Calculated properties

ordered GeS0.5Se0.5Te (#156) by LDA => mean density of states in a window of roughly ±0.2 eV centred on EF 0.593 states/eV per atom
ordered Hg0.2Cd0.8Se0.8Te0.2 (#44) by GGA-PBEsol (remark: without LO-TO splitting) => ω_max(Γ) 183 cm-1
Hf2SiN (#71) by HSE => wavenumber of the lowest-lying optical phonon at the Brillouin zone centre (negative if imaginary) -39.51 cm-1
Cu by GGA-PBEsol => intrinsic resistivity at 300 K 1.7 uOhm cm; vs experiment: resistivity 1.7 μΩ cm (fcc, 298 K)